Calculated properties

MACE-MPA-0 (machine-learned potential) gives Fe3CoPd4Ni4 (Pmm2, orthorhombic) a bulk elastic modulus of 181 GPa. MACE-MPA-0 (machine-learned potential) gives Mg6CdZnO8 (C2/m, monoclinic) a bulk elastic modulus of 147 GPa. DFT (r2SCAN) predicts that alpha-Ge has a bulk elastic modulus of 72 GPa. When Ge (Fd-3m) is measured, the bulk modulus is 74.9 GPa (diamond structure, 295 K). MEAM (force field) gives Ti3Ni3Al2 (Pm, monoclinic) a bulk elastic modulus of 143 GPa.